Calculations on an O atom (bonded to 1 In, 1 Ga and 1 Zn; 3.03 Å from the defect) at interstitial H (charge -1; as H on metal; nearest metals Zn at 1.7 Å, Ga at 1.7 Å, Ga at 3.1 Å, In at 3.4 Å and In at 3.4 Å) in amorphous InGaZnO$_4$ (a-InGaZnO$_4$) with HSE06 on r²SCAN geometries (remark: such values missed their lab check; a learned potential made the glass; usually not the lowest form at this charge; includes a lasting rearrangement of the glass) yield a ¹⁷O quadrupolar coupling constant C_Q of 5.93 MHz. Calculations on the etch step (*O)SiF3 + MeOH(g) → *OH + SiF3(OCH3)(g) (MeOH breaking the last Si-O back bond; once the site has reacted with 2 HF) on amorphous SiO$_2$ surface bearing 4.1 OH per square nanometer (at the Si that starts bonded to F at 1.56, F at 1.57, F at 1.57 and O at 1.60 Å, whose 1.60 Å bond breaks, 1.45 nm² cell) with transition-state theory on RPBE//r²SCAN+rVV10 (remark: r2SCAN+rVV10 missed its lab check on barriers; one patch of a glass that a learned potential made; one site of one small amorphous model; the surface is metastable, as it has a lower form) yield a common logarithm of the rate in s⁻¹ per empty site for crossing the barrier from the gas at 1 Torr and 25 °C of -16.4, a common logarithm of the rate in s⁻¹ per empty site for crossing the barrier from the gas at 1 Torr and 250 °C of -8.9 and a common logarithm of the rate in s⁻¹ per empty site for crossing the barrier from the gas at 1 Torr and 600 °C of -4.8. With ωB97M-V//r²SCAN+rVV10, we obtain for the reaction [C2F3O2]* + Hf(NMe2)4 → NMe2* + [C2F3O2]Hf(NMe2)3* (Hf(NMe2)4 = tetrakis(dimethylamido)hafnium) at a full inhibitor layer of CF3COOH (bound by CF3COOH + OH* → C2O2F3* + H2O; 4.2 per nm²), less one molecule per cell, on amorphous HfO$_2$ surface bearing 6.7 OH groups per nm² (1.19 nm² cell) (remark: not checked against measurements; from a constrained structure, not a true saddle; one patch of a glass that a learned potential made; the constraint may raise the top) an apparent activation energy relative to the separated reactants of -0.69 eV and an activation energy E$_a$ referenced to the adsorbed state of 0.32 eV.